1. amorphous In-Ga oxide (In:Ga = 1:5), O atom (bonded to 3 Ga at 1.85 to 1.87 Å) (the lower in coupling of 2 such), defect-free, quenched sample 3: r2SCAN with semicore states (remark: such values missed their lab check; a learned potential made the glass) ¹⁷O quadrupole coupling constant (C_Q) -3.75 MHz